Simulation summary

According to RPBE, the (001) surface of Ti4SnSb (I4mm) has a H adsorption energy (RPBE) of 0.29 eV, a RPBE E_ad(OH) of -1.08 eV and a RPBE adsorption energy difference ΔE_H − ΔE_OH of 1.37 eV.
At the RPBE level, the (0001) surface of KAg (R-3m) shows a H adsorption energy (RPBE) of 0.194 eV, a RPBE E_ad(CO) of -0.15 eV and a RPBE adsorption energy difference ΔE_H − ΔE_CO of 0.34 eV.
According to RPBE, the (112) surface of Mn3Fe3Ga2 (P-4m2) (slab: large) has a H adsorption energy (RPBE) of -0.73 eV.
According to RPBE, the (11-21) surface of W2C (P-31m) has a H adsorption energy (RPBE) of -0.86 eV, a RPBE E_ad(OH) of -1.45 eV and a RPBE adsorption energy difference ΔE_H − ΔE_OH of 0.59 eV.
At the RPBE level, the (301) surface of Ag4AuZn4 (I4/mmm) (remark: relaxed again to a c axis 9% longer than its try's) shows a H adsorption energy (RPBE) of 0.33 eV, a RPBE E_ad(OH) of 0.03 eV and a RPBE adsorption energy difference ΔE_H − ΔE_OH of 0.30 eV.
At the RPBE level, a FeB-type PtY(210) slab (Pnma) shows a H adsorption energy (RPBE) of -0.38 eV.
According to RPBE, the (10-10) surface of La2Ni12P7 (P-6) has a H adsorption energy (RPBE) of -0.51 eV, a S adsorption energy (RPBE) of -1.74 eV and a RPBE adsorption energy difference E_ads(H) − E_ads(S) of 1.23 eV.
At the RPBE level, a GaMn₂Zn₅(201) slab (Pbam) shows a H adsorption energy (RPBE) of 0.02 eV, a RPBE E_ad(OH) of -0.13 eV and a RPBE adsorption energy difference ΔE_H − ΔE_OH of 0.15 eV.
According to RPBE, the (301) surface of Mg8Tl (I4/mmm) has a H adsorption energy (RPBE) of -0.08 eV.
According to RPBE, an AgCr₂Te₄(311) slab (Fd3̄m) has a H adsorption energy (RPBE) of 0.57 eV, a Cl adsorption energy (RPBE) of -0.54 eV and a RPBE adsorption energy difference E_ads(H) − E_ads(Cl) of 1.11 eV.
At the RPBE level, a SnTa₈(001) slab (C2/m) (slab: large) shows a H adsorption energy (RPBE) of -0.81 eV, a RPBE E_ad(OH) of -1.607 eV and a RPBE adsorption energy difference ΔE_H − ΔE_OH of 0.79 eV.
At the RPBE level, Nb2Ni5 (Ibam) shows a H adsorption energy (RPBE) of -0.50 eV, a S adsorption energy (RPBE) of -2.26 eV and a RPBE adsorption energy difference E_ads(H) − E_ads(S) of 1.76 eV.